{"formula": "Ta3NbSe2", "sg": "P4mm", "xc": "r2SCAN+D4", "magnetic moment [Bohr magnetons per atom]": 0.00}
{"formula": "Hf3CoGe3", "sg": "C2/m", "xc": "r2SCAN", "magnetic moment [Bohr magnetons per atom]": 0.00}
{"formula": "Ti3C2N", "sg": "Immm", "xc": "r2SCAN", "magnetic moment [Bohr magnetons per atom]": 0.00}
{"formula": "Th2C", "sg": "R-3m", "xc": "r2SCAN+rVV10", "magnetic moment [Bohr magnetons per atom]": 0.05}
{"formula": "ZnGaAlO4", "sg": "Imma", "xc": "r2SCAN", "magnetic moment [Bohr magnetons per atom]": 0.00}
{"formula": "LaPd2Ga", "sg": "Pna21", "xc": "r2SCAN", "magnetic moment [Bohr magnetons per atom]": 0.00}
{"formula": "Zr15VO32", "sg": "P1", "xc": "r2SCAN0", "remark": "the magnetic order is undecided", "magnetic moment [Bohr magnetons per atom]": 0.02}
{"formula": "TlWCl6", "sg": "Cm", "xc": "r2SCAN", "magnetic moment [Bohr magnetons per atom]": 0.00}